DFT (r2SCAN) predicts that CsSc6Te8 (space group P2/m) has a theoretical VBM–CBM gap of 0.0 eV.

DFT (r2SCAN) predicts that wurtzite MgTe has a magnetic moment per atom of 0.0 Bohr magnetons per atom.

vdW-DF3-opt2 gives Bi₂Se₃ (bismuth selenide) (space group P321) a barrier height for layer gliding of 0.84 meV/Å² and a sliding barrier ΔE_slide (larger value if there are two inequivalent gaps) of 0.86 meV/Å².

DFT (r2SCAN) gives NaTcO3 (space group Pnma) a bulk elastic modulus of 147 GPa.

DFT (r2SCAN) gives TiRu₂OsAl₂ intermetallic (space group Pmma) a cell volume per atom of 14 A^3/atom.

hybrid DFT (HSE06) predicts that Sr3Hg9TeS11 (space group P1) has a theoretical VBM–CBM gap of 2.2 eV.

r2SCAN+rVV10 gives AgPS₃ (space group C2/m) a magnetic moment per atom of 0.0 Bohr magnetons per atom.

DFT (r2SCAN) predicts that Mn₃Fe₂Si₃ (manganese iron silicide) (space group P6₃/mcm) has a theoretical VBM–CBM gap of 0.0 eV.